Calculated properties

Calculations on an O atom (bonded to C; O-C 1.18 Å; one of 4 alike) of intact adsorbed dicobalt hexacarbonyl tert-butylacetylene on bare Rh(111) (coverage 1.01 per nm²) with r²SCAN ΔSCF on r²SCAN+rVV10 geometries (remark: not checked against measurements; partly dissociated, with a bond stretched by over 18%; at best metastable, as a reacted form is lower) yield a core-level O 1s binding-energy shift (relative to O bonded to C in gaseous CCTBA, after adding the adsorbate-free surface's work function) of -3.46 eV, an initial-state part of the O 1s shift (relative to O bonded to C in gaseous CCTBA, after adding the adsorbate-free surface's work function) of -0.85 eV and a final-state (screening) part of the O 1s shift (relative to O bonded to C in gaseous CCTBA, after adding the adsorbate-free surface's work function) of -2.61 eV.

Calculations on the O atom (of those within 4 Å) whose 1s level changes most at an O vacancy (charge +2) in amorphous multicomponent oxide with In, Ga and Zn cations in a mole ratio of 1:2:1 with r²SCAN ΔSCF (remark: not checked against measurements; a learned potential made the glass; without the cell's charged background, about 0.2 eV higher per unit of positive charge; some sites aren't minima in HSE06; some sites include a lasting rearrangement of the glass) yield a core-level O 1s binding-energy shift (relative to its element's mean in the defect-free film, mean over 34 sites) of 0.47 eV, a core-level O 1s binding-energy shift (relative to its element's mean in the defect-free film, lowest of 34 sites) of -0.48 eV, a core-level O 1s binding-energy shift (relative to its element's mean in the defect-free film, highest of 34 sites) of 1.44 eV, a core-level O 1s binding-energy shift (relative to its element's mean in the defect-free film, mean over the 6 sites where it's bonded to 2 Ga and 1 Zn) of 0.57 eV, a core-level O 1s binding-energy shift (relative to its element's mean in the defect-free film, mean over the 3 sites where it's bonded to 2 Ga and 2 Zn) of 0.74 eV and a core-level O 1s binding-energy shift (relative to its element's mean in the defect-free film, mean over the 3 sites where it's bonded to 3 Ga) of 0.83 eV.